First-principles data

fluorite-type copper dialuminide
functional: r²SCAN+rVV10
net magnetization: 0.00 Bohr magnetons per atom

Co2Be2Si in I4/mmm
functional: PBEsol
remark: the magnetic order is undecided
net magnetization: 0.07 Bohr magnetons per atom

NaSrS in P4/nmm
functional: r2SCAN
net magnetization: 0.00 Bohr magnetons per atom

Lu4ZrGe2O12 in C2/m
functional: HSE06
net magnetization: 0.00 Bohr magnetons per atom

CsK4Ba in P-3m1
functional: revTPSS
net magnetization: 0.00 Bohr magnetons per atom

KNaTa2O6 in Fm-3m
functional: r2SCAN
net magnetization: 0.00 Bohr magnetons per atom

Ba2SrY2Cu2PtO10 in C2/m
functional: r²SCAN+U
net magnetization: 0.00 Bohr magnetons per atom

Ga11SiO18 in Cm
functional: r2SCAN
net magnetization: 0.00 Bohr magnetons per atom

TlCu3O2 in I4/mmm
functional: r²SCAN+U
net magnetization: 0.00 Bohr magnetons per atom

GaAl7Te12 in Pm
functional: r²SCAN+rVV10
net magnetization: 0.00 Bohr magnetons per atom

Y2ZrN3 in C2/m
functional: r2SCAN
net magnetization: 0.00 Bohr magnetons per atom

CsNaHg2F6 in Pmc21
functional: r2SCAN
net magnetization: 0.00 Bohr magnetons per atom

Pr2ZnGe4 in Pnma
functional: PBEsol
remark: 4f moments left out
net magnetization: 0.00 Bohr magnetons per atom

ScNb4Te4 in I4/m
functional: r²SCAN+rVV10
net magnetization: 0.00 Bohr magnetons per atom

Be2BPN4 in I-4
functional: HSE06
net magnetization: 0.00 Bohr magnetons per atom

CdAsP in Pna21
functional: r²SCAN+rVV10
net magnetization: 0.00 Bohr magnetons per atom